Simulation summary

## Ti substituted for one Si atom 5.1 Å below the Si-terminated C49-TiSi2(021) surface, a shortest, c intermediate, b longest axis
rev-vdW-DF2 results
remark: the real surface would probably be partly covered by its own adatoms
height of Ti above the clean surface's top atoms: -5.02 Å
displacement of Ti from the lattice site: 0.07 Å
distance from Ti to the nearest Si: 2.56 Å
distance from Ti to the nearest Ti: 2.70 Å
Bader charge of Ti: 0.97 e
largest displacement of a host atom: 0.20 Å